{"compound": "gas-phase formation of BBr2I and AlBrI2 from BBr3 and AlI3 via ligand exchange", "method": "transition-state theory with Eckart tunneling on ωB97M-V//ωB97X-D3(BJ)", "remark": "not checked against measurements; overstated, as the saddle lies below the reactants", "log10 per-collision reaction probability (HPL, 100 °C)": -3.7, "log10 per-collision reaction probability (HPL, 200 °C)": -4.2, "log10 per-collision reaction probability (HPL, 300 °C)": -4.6, "log10 per-collision reaction probability (HPL, 400 °C)": -4.8}
{"compound": "wurtzite GaN", "space_group": "P63mc", "system": "Zn on Ga's site next to interstitial Be, in its lowest form at each charge", "method": "DFT-HSE06", "remark": "not checked against measurements", "relaxation volume of the defect with charge +1, electron chemical potential at the VBM [Å3]": 6.6, "V_rel (q = +1, EF = CBM) [Å3]": 12.7, "dΔE_f/dε for (001) in-plane biaxial strain (positive in tension), q = +1, εF = 0 at the VBM [meV/%]": -81, "strain derivative of the defect formation energy for uniaxial stress along [100] (tensile strain positive), charge state +1, EF at the VBM, minimum over defect orientations [meV/%]": -31, "max ∂E_form/∂ε for [100] uniaxial stress, tension positive, maximum taken over orientations, charge state q = +1, εF = VBM [meV/%]": -21}
{"compound": "a-InGaO (In:Ga = 1:2)", "system": "O atom (neighbours Ga at 1.87 Å (which has 4 O), In at 2.08 Å (5 O), In at 2.11 Å (5 O)), defect-free, melt-quenched sample 8, broadened by 1 eV, energy scale aligned to the experimental peak of ZnO", "method": "LAK with a full core hole on r²SCAN geometries", "remark": "not checked against measurements; a learned potential made the glass", "maximum cross-section σ_max of the 1st of 5 O K-edge absorption peaks [Mb]": 0.92, "O K-edge absorption cross section at the 2nd of 5 peaks [Mb]": 1.02, "maximum cross-section of the 3rd of 5 peaks in the O K-edge absorption spectrum [Mb]": 0.78, "oxygen K-edge X-ray absorption cross section at peak 4 of 5 [Mb]": 0.60, "oxygen K-edge X-ray absorption cross section at peak 5 of 5 [Mb]": 0.35}
{"compound": "gaseous SiH3(tBu)", "system": "name: (tert-butyl)silane", "method": "binary-encounter-Bethe (BEB) theory on G0W0 levels//ωB97X-D3(BJ)", "remark": "this method missed its lab check", "total electron-impact ionization cross section at the peak [Å²]": 16.3}
{"compound": "Langmuir–Hinshelwood step MoF6* + B* → MoF5* + BF* on the (321) surface of Mo precovered with 16.2 B per nm²", "system": "supercell area of 1.11 nm²", "method": "RPBE//rev-vdW-DF2", "remark": "the search may have missed a lower arrangement of the layer; the clean surface's value is doubtful; it binds differently on the clean surface", "ΔEa,app (covered − clean), with gas-phase reference states [eV]": 1.25}
{"compound": "cubic tantalum metal (Ta)", "space_group": "Im-3m, No. 229", "system": "calcium diffusing by the vacancy mechanism, on the Ta sublattice, in a pair with one Ta vacancy", "method": "DFT-r2SCAN", "remark": "this method missed its lab check on differences between solutes; may not be converged with the cell's size", "Q with thermal equilibrium vacancies [eV]": 3.09, "activation energy for diffusion with a frozen-in vacancy concentration [eV]": -0.07}
{"compound": "rutile stannic oxide", "space_group": "P42/mnm, No. 136", "system": "indium–nitrogen defect pair (InSn–NO), q = +3, S = 1/2, approximately C1 symmetry", "method": "DD-PBE0 on HSE06 geometries", "spin population summed over all In atoms [electrons]": 0.02, "spin population summed over all N atoms [electrons]": 0.60, "spin population summed over all O atoms [electrons]": 0.36, "spin population summed over all Sn atoms [electrons]": 0.02}
{"compound": "gaseous GeMe3(NHtBu)", "system": "name: (tert-butylamino)trimethylgermane", "method": "binary-encounter-Bethe (BEB) theory on G0W0 levels//ωB97X-D3(BJ)", "remark": "not checked against measurements", "total electron impact ionisation cross-section at 10 eV [Å²]": 0.270, "total electron impact ionisation cross-section at 12 eV [Å²]": 1.04, "total electron impact ionisation cross-section at 15 eV [Å²]": 3.79, "total electron impact ionisation cross-section at 20 eV [Å²]": 10.4, "total electron impact ionisation cross-section at 30 eV [Å²]": 19.6, "total electron impact ionisation cross-section at 50 eV [Å²]": 26.7}
{"compound": "Si–Si bond scission in SiF3-SiF3 (Si cluster model) by aqueous OH⁻", "system": "plus 3 explicit H2O, etchant conc. 1 M, proceeding associatively", "method": "ωB97M-V/SMD//B3LYP-D4", "remark": "this method missed its lab check", "gas-phase electronic contribution to the activation free energy at 25 °C [kJ mol⁻¹]": -1.4, "implicit solvation contribution to the free energy barrier at 25 °C [kJ mol⁻¹]": -26.1, "zero-point correction to the Gibbs free energy barrier at 25 °C [kJ mol⁻¹]": 7.6, "thermal enthalpy correction to ΔG‡ (excluding ZPE) at 25 °C [kJ mol⁻¹]": -0.4, "-TΔS term in the Gibbs free energy barrier at 25 °C [kJ mol⁻¹]": 55.8}
{"compound": "a-InGaO (In:Ga = 2:1)", "system": "O atom (neighbours Ga at 1.84 Å (which has 4 O), In at 2.18 Å (6 O), In at 2.20 Å (5 O); 2.19 Å from the defect) at an O vacancy (charge +2; the missing O was bonded to 2 In and 1 Ga; nearest metals In at 2.0 Å, In at 2.1 Å, Ga at 2.4 Å, In at 2.9 Å and Ga at 3.4 Å)", "method": "r²SCAN with half a core hole", "remark": "such values missed their lab check; a learned potential made the glass; includes a lasting rearrangement of the glass", "O K-edge absorption onset shift relative to the same atom without the defect [eV]": 0.12, "change in oxygen K-edge X-ray absorption centroid energy from that of the same atom without the defect [eV]": -0.46}
{"compound": "hafnium zirconate (HfZrO4)", "space_group": "Cmmm, No. 65", "system": "copper-for-zirconium substitution (CuZr)", "method": "r²SCAN with HSE06 band edges", "remark": "a further charge may be stable; a charge may not be stable; the carriers may be the host's own; this method missed its lab check", "q_max (stable charge states) [e]": 3}
{"compound": "Ca-doped rocksalt Zn0.67Mg0.33O with 8.33% of the cation sites substituted", "system": "zero stress, one Zn28Mg16Ca4O48 special quasirandom structure (SQS)", "method": "DFT (LDA)", "remark": "the same calculation in r2SCAN+rVV10 missed its lab check", "relative energy (wurtzite phase = 0) [meV per formula unit]": 7.0}
{"compound": "zinc(II) oxide (ZnO)", "system": "carbon-for-oxygen substitution (CO), net magnetization 1 μB (q = +3), 0 μB (q = +2), metastable geometry for q = +3", "method": "HISS", "remark": "one charge is never the lowest (negative U); such values missed their lab check", "vertical transition energy for radiative electron capture, initial charge state +3 [eV]": 0.76, "vertical photoionization energy for electron emission from charge state +2 [eV]": 3.06, "Eem for hole capture at q = +2 (vertical, if radiative) [eV]": 0.40, "vertical optical transition energy for hole ionization at q = +3 [eV]": 2.70}
{"compound": "α-quartz SiO2", "space_group": "P3221", "system": "Hf on Si's site next to interstitial Cu, in its lowest form at each charge", "method": "DFT-HSE06", "remark": "the supercell may bias an open shell's anisotropy; not checked against measurements", "minimum principal component of the elastic dipole tensor, charge state +2, Fermi level at the valence band maximum (positive for expansion) [eV]": -3.4, "intermediate principal value of the elastic dipole tensor (positive = expansive) for charge state +2, Fermi level at the VBM [eV]": 0.6, "largest elastic dipole eigenvalue at charge +2, Fermi energy at the valence-band maximum (positive if the lattice expands) [eV]": 10.9}
{"compound": "4H-carborundum", "space_group": "P63mc, No. 186", "system": "magnesium–phosphorus defect pair (MgSi–PC), 4H polytype, charge +2, spin 3/2, on the quasi-cubic site of C and the quasi-cubic site of Si, about C3v symmetry, nucleus: Mg with 4 C at 2.09 to 2.36 Å and 1 P at 2.39 Å, part of the defect, 2.09 Å from the atom with the most spin", "method": "DD-PBE0 on HSE06 geometries", "²⁵Mg nuclear quadrupole coupling constant [MHz]": 2.80, "spin density integrated over the atom's Voronoi cell [electrons]": 0.140}
{"compound": "amorphous In-Ga-Zn oxide (In:Ga:Zn = 10:1:1)", "system": "Ga atom (bonded to 4 O; to 5 O without the defect; 3.91 Å from the defect) at an O vacancy (charge +2; the missing O was bonded to 3 In and 1 Ga; nearest metals Ga at 2.2 Å, In at 2.3 Å, In at 2.8 Å and Ga at 3.9 Å)", "method": "DFT-r2SCAN", "remark": "not checked against measurements; a learned potential made the glass; includes a lasting rearrangement of the glass; without the cell's charged background, about 0.2 eV higher per unit of positive charge; with the core hole its sign may differ", "initial-state gallium 1s core-electron binding energy minus its mean value in the film without defects [eV]": -0.26, "initial-state Ga 1s core-level shift (CLS) from the same atom's binding energy in the pristine structure [eV]": 0.12}
{"compound": "diffusion of the pair of substitutional S and a vacancy on Si sites along the coincidence interface of tetragonal MoSi2(110) with two sheets of graphene", "system": "commensurate 4:13 surface cells, θ = 13.9°, ε(graphene) = 2.1%, 1.8%", "method": "rev-vdW-DF2", "remark": "the same calculation in r2SCAN missed its lab check; an idealized interface; may be too low, as the bulk's cell is small", "segregation energy referenced to the identical defect in bulk MoSi2 (negative values favor segregation) [eV]": -2.09}
{"compound": "indium(III) nitride (InN)", "system": "molybdenum-for-indium substitution (MoIn), defect charge +3, concentration 1e20 cm⁻³, carrier-phonon scattering not included", "method": "r²SCAN + T-matrix and Boltzmann transport", "remark": "this method missed its lab check on dopants that give free carriers; the defect's scattering is probably a little low; the change in the bonds probably reaches beyond the atoms calculated", "average inverse relaxation time for phonon-defect scattering at 0.5 THz [ns⁻¹]": 0.021, "average inverse relaxation time for phonon-defect scattering at 1 THz [ns⁻¹]": 0.37, "average inverse relaxation time for phonon-defect scattering at 1.5 THz [ns⁻¹]": 2.2, "average inverse relaxation time for phonon-defect scattering at 2 THz [ns⁻¹]": 9.1, "average inverse relaxation time for phonon-defect scattering at 3 THz [ns⁻¹]": 67, "average inverse relaxation time for phonon-defect scattering at 4 THz [ns⁻¹]": 90}
{"compound": "H (isolated adatom) on ZrO2 (monoclinic, bare (-111) face)", "method": "r²SCAN+rVV10", "remark": "this method missed its lab check on barriers; it may desorb before it hops; the saddle lies beneath the surface; may depend on the cell and k-mesh", "adatom migration barrier for hopping in the second most favourable direction [eV]": 1.918}
{"compound": "w-AlN:Fe with Fe at 8.33% of cation sites", "system": "σ = 0, monodomain, single SQS configuration, Al44Fe4N48", "method": "DFT (LDA)", "remark": "the same calculation in r2SCAN+rVV10 missed its lab check; the gap is narrow, which makes responses unsure", "33 component of the piezoelectric strain tensor d [pm/V]": 6.1, "31 component of the piezoelectric strain tensor d [pm/V]": -2.6, "15 component of the piezoelectric strain tensor d [pm/V]": -3.0, "effective thin-film piezoelectric constant d33,f, clamped in plane, along c [pm/V]": 4.41}
{"compound": "bare Cu(111) slab", "system": "N atom (in C2H6N; bonded to 2 C, and to 2 Cu of the surface) of reacted Sn(NMe2)4 (split into C6H18N3Sn (on Cu) and C2H6N (on Cu)), coverage 0.67 × 10¹⁴ cm⁻²", "method": "PBEsol ΔSCF on r²SCAN+rVV10 geometries", "remark": "its lab check passed, but had no case like this; other products may be lower", "N 1s binding energy (referenced to the Fermi level, calibrated to one measured line) [eV]": 397.85}
{"compound": "Zr–O bond cleavage by H3PO4 in the zirconium silicate cluster model ZrF3-OSi(OH)3 in aqueous solution", "system": "3 extra explicit H2O, [etchant] = 1 M, incoming ligand coordinates to the metal first", "method": "PBE0-D3(BJ)/SMD//B3LYP-D4", "remark": "this method missed its lab check; the change with temperature is unreliable; the metal has fewer neighbors than in many solids, so may react far more easily than its film; the metal may hold too few waters; ωB97M-V's barriers on metals are below measured ones; forms with a further bridge, which can be much lower, were left out", "log10 of the Eyring rate constant per bond (s⁻¹) at 80 °C and 1 M etchant": 7.6, "log10 of the Eyring rate constant per bond (s⁻¹) at 160 °C and 1 M etchant": 8.6}
{"compound": "hexagonal boron nitride", "system": "aluminum-for-boron substitution (AlB), total magnetization (μB): 0 for q = 0, 1 for q = -1", "method": "DFT-r2SCAN", "remark": "one charge is never the lowest (negative U); one vibration describes it poorly; from an extrapolated curve; such values missed their lab check", "Huang–Rhys factor S for relaxation in charge state -1 from the geometry of charge state 0": 55}
{"compound": "the reaction AlH(N(CH3)2)2* → AlH(N(CH3)2)* + N(CH3)2* on Al/Ru-terminated RuAl(110)", "method": "optB88-vdW//rev-vdW-DF2", "remark": "the same calculation in rev-vdW-DF2 missed its lab check", "Ea from the adsorbed reactant [eV]": 0.59, "apparent activation barrier, referenced to the gas-phase reactant [eV]": -2.81}
{"compound": "reaction Ru(CH3)Cp(CO)2* + O* → Ru(CH3)(CO)2* + cyclo[CH(O)CHCHCHCH]* on Ru(0001)", "method": "harmonic transition-state theory on r²SCAN+rVV10//rev-vdW-DF2", "remark": "the same calculation in rev-vdW-DF2 missed its lab check on barriers; a ligand is bound by another atom than usual; only an estimate, as no saddle converged", "common logarithm of the rate constant of the back reaction in s⁻¹ per site, at 300 °C and unit coverages": 0.6}
{"compound": "amorphous In-Zn oxide (In:Zn = 1:1)", "system": "O atom (bonded to 2 In and 2 Zn; 2.82 Å from the defect) at an O vacancy holding one H (charge +1; as H on metal; the missing O was bonded to 3 In and 1 Zn; nearest metals Zn at 1.8 Å, In at 2.2 Å, In at 2.3 Å, In at 2.8 Å and In at 2.9 Å)", "method": "DFT-r2SCAN", "remark": "such values missed their lab check; a learned potential made the glass", "¹⁷O quadrupole coupling C_Q (eQV_zz/h) [MHz]": 1.61, "EFG tensor asymmetry": 0.89}
{"compound": "monoclinic hafnium dioxide", "space_group": "P21/c, No. 14", "system": "lutetium–vacancy defect pair (LuHf–VO), lowest-energy configuration for each charge state", "method": "DD-r²SCAN", "remark": "not checked against measurements", "relaxation volume in charge state 0 [Å3]": 2.9}
{"compound": "a-InGaO (In:Ga = 1:5)", "system": "O atom (bonded to 1 In and 2 Ga; 3.41 Å from the defect) at interstitial H (charge -1; as H on metal; nearest metals Ga at 1.6 Å, In at 2.0 Å, In at 3.3 Å, Ga at 3.4 Å and Ga at 3.5 Å)", "method": "LAK on r²SCAN geometries", "remark": "such values missed their lab check; a learned potential made the glass; usually not the lowest form at this charge", "¹⁷O quadrupole coupling C_Q (eQV_zz/h) [MHz]": 6.01}
{"compound": "Cl-substituted 2H-MoSe2 (P63/mmc, 6.25% of the Se sublattice, 2.0×10²¹ dopants/cm³)", "system": "bulk, supercell with neutral dopants, fixed undoped r2SCAN+rVV10 lattice, Wyckoff site symmetry 3m, spin-orbit coupling omitted", "method": "r²SCAN on r²SCAN+rVV10 geometries", "remark": "not checked against measurements; another form is close in energy, and other methods may prefer it", "VBM energy of the doped crystal relative to the pristine VBM, after alignment at the host cores [eV]": -0.061, "spectral weight retained by the valence band edge [%]": 97, "fraction of the valence band edge state on chlorine [%]": 0.5, "minority-minus-majority spin splitting of the valence band maximum (VBM) [eV]": 0.078, "ΔE_CBM (doped minus undoped, host cores aligned) [eV]": -0.069, "unfolded spectral weight of the conduction band minimum [%]": 74}
{"compound": "non-crystalline In–Ga–Zn oxide with [In]:[Ga]:[Zn] = 2:1:3", "system": "O atom (neighbours Zn at 1.95 Å (which has 2 O), Zn at 2.06 Å (4 O), In at 2.23 Å (6 O), In at 2.28 Å (6 O); 3.77 Å from the defect) at an O vacancy holding one H (charge 0; as H on metal; the missing O was bonded to 1 In and 2 Zn; nearest metals Zn at 1.9 Å, In at 2.2 Å, Zn at 2.2 Å, In at 2.8 Å and Zn at 3.1 Å)", "method": "HSE06 on r²SCAN geometries", "remark": "not checked against measurements; a learned potential made the glass; it may ionize in a larger cell; this form is never the stable one in HSE06", "Fermi contact coupling A_iso of ¹⁷O [MHz]": -68.9, "¹⁷O hyperfine principal value (smallest in magnitude) [MHz]": -59.3, "principal value of A(¹⁷O) with the second-largest magnitude [MHz]": -59.7, "largest-magnitude principal component of the oxygen-17 hyperfine interaction [MHz]": -87.7}
{"compound": "orthorhombic dinickel silicide (Ni2Si)", "space_group": "Pnma, No. 62", "system": "diffusion of interstitial boron", "method": "RPBE on rescaled r²SCAN geometries", "remark": "not checked against measurements; reaching this path from the most stable site may cost more", "Em in the (100) plane (w/o ZPE) [eV]": 0.83, "ZPE-corrected (100) in-plane migration barrier (ZPE from r2SCAN) [eV]": 0.80}
{"compound": "hydrogen-terminated germanium (110) with one Ge-H bond per top-layer atom", "system": "etch step (*Ge)(*GeH)2Ge(OCH3) + HCl(g) → (*Ge)(*GeH)GeCl(OCH3) + *GeH2 (HCl breaking the Ge-Ge chain bond), cell area 1.36 nm²", "method": "transition-state theory on HSE06-D3(BJ)//r²SCAN+rVV10 with a ωB97M-V cluster correction", "remark": "r2SCAN+rVV10 missed its lab check on barriers", "log10(r/s⁻¹) for barrier crossing per vacant site from the gas at 1 Torr and 25 °C": -26.4, "log10(r/s⁻¹) for barrier crossing per vacant site from the gas at 1 Torr and 250 °C": -13.8, "log10(r/s⁻¹) for barrier crossing per vacant site from the gas at 1 Torr and 600 °C": -6.9, "log10(k/s⁻¹) for barrier crossing from the adsorbed state at 25 °C": -20.9, "log10(k/s⁻¹) for barrier crossing from the adsorbed state at 250 °C": -6.4, "log10(k/s⁻¹) for barrier crossing from the adsorbed state at 600 °C": 1.3}